Computed values

Task: estimate the r2SCAN meta-GGA result for Sr2PdPtZn (Imm2, No. 44).
Answer: nearest neighbours (Pt–Zn) 2.60 Å, nearest neighbours (Pd–Zn) 2.64 Å and nearest neighbours (Sr–Pt) 3.19 Å